Simulation summary

tetragonal MgSc3Ru2 [P4/mmm], (110) slab, 9.1-Å-thick slab by vdW-DF2 (remark: doubtful) => density of states within about 0.2 eV of the Fermi energy 0.851 states/eV per atom
Ir3Zn7 [C2/m], (100) surface, 6.7 Å film by r2SCAN meta-GGA => density of states within about 0.2 eV of the Fermi energy 0.327 states/eV per atom
monoclinic PdZrMoSe6 [Cm] by HSEsol => density of states within about 0.2 eV of the Fermi energy 0.160 states/eV per atom
hexagonal SnAs [P6_3/mmc], (10-10) slab, 13.7-Å-thick slab by PBEsol+D3(BJ) => density of states within about 0.2 eV of the Fermi energy 0.343 states/eV per atom